{"compound": "gaseous GeF(OH)", "system": "name: fluoro(hydroxo)germanium", "method": "binary-encounter-Bethe (BEB) theory on G0W0 levels//ωB97X-D3(BJ)", "remark": "not checked against measurements", "peak position of the electron-impact ionization cross section [eV]": 88}
{"compound": "gaseous GeH3(NEt2)", "system": "name: (diethylamino)germane", "method": "binary-encounter-Bethe (BEB) theory on G0W0 levels//ωB97X-D3(BJ)", "remark": "not checked against measurements", "peak position of the electron-impact ionization cross section [eV]": 70}
{"compound": "gaseous Ga(vinyl)", "system": "name: vinylgallium", "method": "binary-encounter-Bethe (BEB) theory on G0W0 levels//ωB97X-D3(BJ)", "remark": "not checked against measurements", "peak position of the electron-impact ionization cross section [eV]": 68}
{"compound": "gaseous tBuCHO", "system": "name: 2,2-dimethylpropanal", "method": "binary-encounter-Bethe (BEB) theory on G0W0 levels//ωB97X-D3(BJ)", "remark": "not checked against measurements", "peak position of the electron-impact ionization cross section [eV]": 78}
{"compound": "gaseous SiMe2(OMe)2", "system": "name: dimethoxydimethylsilane", "method": "binary-encounter-Bethe (BEB) theory on G0W0 levels//ωB97X-D3(BJ)", "remark": "not checked against measurements", "peak position of the electron-impact ionization cross section [eV]": 78}
{"compound": "gaseous GeF(hmds)", "system": "name: (bis(trimethylsilyl)amido)fluorogermanium", "method": "binary-encounter-Bethe (BEB) theory on G0W0 levels//ωB97X-D3(BJ)", "remark": "not checked against measurements", "peak position of the electron-impact ionization cross section [eV]": 72}
{"compound": "gaseous OAc", "system": "name: the neutral radical of the acetato ligand", "method": "binary-encounter-Bethe (BEB) theory on G0W0 levels//ωB97X-D3(BJ)", "remark": "not checked against measurements", "peak position of the electron-impact ionization cross section [eV]": 90}
{"compound": "gaseous In(iPr)3", "system": "name: triisopropylindium", "method": "binary-encounter-Bethe (BEB) theory on G0W0 levels//ωB97X-D3(BJ)", "remark": "not checked against measurements", "peak position of the electron-impact ionization cross section [eV]": 71}
{"compound": "gaseous SePh2", "system": "name: diphenylselenium", "method": "binary-encounter-Bethe (BEB) theory on G0W0 levels//ωB97X-D3(BJ)", "remark": "not checked against measurements", "peak position of the electron-impact ionization cross section [eV]": 68}
{"compound": "gaseous AsH(OMe)", "system": "name: hydrido(methoxo)arsenic", "method": "binary-encounter-Bethe (BEB) theory on G0W0 levels//ωB97X-D3(BJ)", "remark": "not checked against measurements", "peak position of the electron-impact ionization cross section [eV]": 70}
{"compound": "gaseous C2F5COF", "system": "name: pentafluoropropionyl fluoride", "method": "binary-encounter-Bethe (BEB) theory on G0W0 levels//ωB97X-D3(BJ)", "remark": "not checked against measurements", "peak position of the electron-impact ionization cross section [eV]": 118}
{"compound": "gaseous BCl2(iPr-amd)", "system": "name: dichloro(N,N'-diisopropylacetamidinato)borane", "method": "binary-encounter-Bethe (BEB) theory on Hartree-Fock orbitals with an ωB97M-V threshold", "remark": "not checked against measurements", "peak position of the electron-impact ionization cross section [eV]": 76}
{"compound": "gaseous Si(NMe2)4", "system": "name: tetrakis(dimethylamino)silane", "method": "binary-encounter-Bethe (BEB) theory on G0W0 levels//ωB97X-D3(BJ)", "remark": "not checked against measurements", "peak position of the electron-impact ionization cross section [eV]": 72}